First-principles data

We ran DFT (r2SCAN) on a neutral missing Si atom in beta-Mn3Al9Si (μ_Si at the Si-rich limit) (remark: ends as Al on Si's site, 4.3 Å from a vacancy of Al) and found that its ΔM_tot is 0.3 μ_B.
When a neutral missing Al atom in Fe4Al3B2 [P4/mmm] (Wyckoff position 4o (0.16, 0.5, 0.5), under Al-rich conditions) is calculated with DFT (r2SCAN) (remark: ends as Fe on Al's site beside a vacancy of Fe), the ΔM_tot is 4.1 μ_B.
We ran DFT (r2SCAN) on a neutral Ti vacancy in Sc5TiN6 [C2/m] (Ti-rich) (remark: ends as Sc on Ti's site beside a vacancy of Sc) and found that its ΔM_tot is 0.0 μ_B.
When a neutral missing B atom in Ba3SbBO3 [P6_3/mmc] (μ_B at the B-rich limit) is calculated with r²SCAN+rVV10 (remark: ends as another defect, in which one Sb atom has left its own site and ends 1.3 Å from the empty one), the ΔM_tot is 1 μ_B.
When a neutral missing Y atom in YMg4Cu [Cmmm] (4g site at (0.3, 0, 0), under Y-rich conditions) is calculated with DFT (r2SCAN) (remark: ends as Mg on Y's site, 4.1 Å from a vacancy of Mg), the ΔM_tot is 0.0 μ_B.
We ran DFT (r2SCAN) on a neutral missing In atom in CuInGeS4 [I-4] (μ_In at the In-rich limit) (remark: ends as Cu on In's site beside a vacancy of Cu) and found that its ΔM_tot is 2.9 μ_B.
When a neutral missing Zr atom in Zr5Os4Ag [P4/mmm] (2g site at (0, 0, 0.39), under Zr-rich conditions) is calculated with DFT (r2SCAN) (remark: ends as Ag on Zr's site beside a vacancy of Ag), the ΔM_tot is 0.0 μ_B.
We ran DFT (r2SCAN) on a neutral missing Mg atom in MgCdO2 [R-3m] (μ_Mg at the Mg-rich limit) (remark: ends as Cd on Mg's site beside a vacancy of Cd) and found that its ΔM_tot is 2 μ_B.